First-principles data

| compound | space group | functional | remark | result |
|---|---|---|---|---|
| RbHIF7 | P-1 | r2SCAN shifted to the HSE06 gap with spin–orbit coupling | - | refractive index at 589 nm (at 57° from c) 1.53; refractive index at 589 nm (at 35° from a) 1.58; refractive index at 589 nm (at 20° from b) 1.61 |
| Mn2VSn | Fm-3m | r²SCAN | - | net moment 1.2 μB/atom |
| VFe2Pd | P4/mmm | r²SCAN | - | mean Bader basin volume (V) 10.4 Å³; mean Bader basin volume (Fe) 12.4 Å³; mean Bader basin volume (Pd) 17.3 Å³ |
| CsK2MgF5 | Immm | r²SCAN | - | electrons per atom (filled shells, Cs 5p) 5.9; band centre from the valence band top (filled shells, Cs 5p) -4.71 eV; electrons per atom (filled shells, K 3p) 6.0; band centre from the valence band top (filled shells, K 3p) -9.74 eV; electrons per atom (filled shells, F 2p) 5.8; band centre from the valence band top (filled shells, F 2p) -0.78 eV |
| Sr2Ag2Zn15 | R-3m | r²SCAN | - | resistivity times mean free path along worst axis 18.4 ×10⁻¹⁶ Ω m² |
| CaCuP2 | Fmm2 | r²SCAN | - | resistivity times mean free path along worst axis 71.1 ×10⁻¹⁶ Ω m² |
| AgAu4Ga | Imma | r²SCAN | - | interband ε2 (0.5 eV) 113; interband ε2 (0.75 eV) 57; interband ε2 (1 eV) 38; interband ε2 (1.25 eV) 25; interband ε2 (1.5 eV) 16; interband ε2 (2 eV) 7.3 |
| RbScAs2O7 | P21/c | r²SCAN | - | mean electron mass 0.62 m_e |
| CsTlAg2Br4 | I222 | r2SCAN+rVV10 | - | electron density of states mass 1.4 m_e; effective density of conduction states at 300 K 4.4e+19 per cm³; distance to the next conduction band 1.42 eV; hole mass 0.74 m_e; hole density of states mass 0.85 m_e; effective density of valence states at 300 K 2e+19 per cm³ |
| Pt3B | P6322 | r²SCAN | - | states at Fermi level with spin-orbit coupling 0.36 per eV per atom; cohesive energy with spin-orbit coupling 5.56 eV/atom |
| Mn4FeC2 | C2 | r²SCAN | - | log moment slope with log volume 1.28; hydrostatic bulk modulus 130 GPa |
| Zr4Ni3Rh | Pmm2 | r²SCAN | - | bulk modulus 152 GPa |
| C10H24Br6Ga2P2 | P-1 | r2SCAN+rVV10 | - | electron mass (at 24° from [111]) 0.91 m_e; electron mass (at 13° from [1−1−1]) 1.6 m_e; electron mass (at 29° from [01−1]) 4.6 m_e |
| K3Na2OsO6 | C2/m | HSE06 | - | calculated least direct gap 1.39 eV |
| CaNpO4 | C2/m | r²SCAN | - | hole mass (along b) 1.3 m_e; hole mass (along a) 3.4 m_e |
| Sc2RuGe | P4/mmm | r²SCAN | - | absorption of a small sphere in water (400 to 700 nm) 13 μm²/μm³; absorption of a small sphere in water (700 to 1350 nm) 5.1 μm²/μm³ |
| Ca4RhAg | C2/c | r²SCAN | - | width of hyperbolic range 0.00 eV; mean interband ε2 from 800 to 2500 nm 34 |
| Fr2TcF7 | C2/c | r²SCAN | - | net moment 0.0 μB/atom |
| PtSbS | P213 | r²SCAN | - | electrons per atom (filled shells, Pt 5d) 8.9; band centre from the Fermi level (filled shells, Pt 5d) -4.12 eV; electrons per atom (filled shells, Sb 5s) 1.7; band centre from the Fermi level (filled shells, Sb 5s) -9.91 eV; electrons per atom (filled shells, Sb 5p) 2.9; band centre from the Fermi level (filled shells, Sb 5p) -4.64 eV |
| Y4AuZn2Al | R-3m | r²SCAN | - | bulk modulus 72 GPa |
| Hf3CrNi12 | P4/mmm | r²SCAN | - | resistivity times mean free path along worst axis 76.9 ×10⁻¹⁶ Ω m²; spin polarisation of current -34 % |
| Pr7Co6Al7 | P4/mbm | r²SCAN | 4f levels left out | calculated band gap 0.0 eV |
| Cu2(NO3)4·5H2O | C2/c | HSE06 | - | calculated band gap 4.3 eV |
| CuAuSn6 | C2/m | r²SCAN | - | mean Bader charge (Cu) -0.46 e; mean Bader charge (Au) -1.00 e; mean Bader charge (Sn) 0.24 e |
| Nb12Ga3Si | Pmmm | r²SCAN | - | unscreened plasma energy of free electrons 3.56 eV; lowest plasmon 19.55 eV; sunlight absorbed by an opaque piece 37 %; daylight through a 10 nm film 18 %; width of hyperbolic range 0.00 eV; mean interband ε2 from 800 to 2500 nm 47 |
| PrTbH2Br4 | P-6m2 | r2SCAN+rVV10 | - | energy of formation -1.8 eV/atom |
| Mg2AgAu2 | P4/mbm | r²SCAN | - | volume 18 Å³/atom |
| Au4Ga3Sn3 | P3m1 | r²SCAN | - | electrons per atom (filled shells, Au 5d) 9.5; band centre from the Fermi level (filled shells, Au 5d) -5.47 eV; electrons per atom (filled shells, Ga 4s) 1.4; band centre from the Fermi level (filled shells, Ga 4s) -6.12 eV; electrons per atom (filled shells, Ga 4p) 2.0; band centre from the Fermi level (filled shells, Ga 4p) -3.99 eV |
| Rb2K2RuO4 | C2/m | r²SCAN | - | net moment 0.0 μB/atom |
| Ce6Pd12In5 | P63/mcm | r²SCAN | - | nearest neighbours (Pd–Pd) 2.68 Å; nearest neighbours (Pd–In) 2.70 Å; nearest neighbours (Ce–Pd) 2.89 Å |
| MgSnF6 | Fm-3m | r²SCAN | - | calculated band gap 6.1 eV |
| Zr2ZnGa2 | Fdd2 | r²SCAN | - | interband ε2 (0.5 eV) 43; interband ε2 (0.75 eV) 26; interband ε2 (1 eV) 32; interband ε2 (1.25 eV) 28; interband ε2 (1.5 eV) 22; interband ε2 (2 eV) 17 |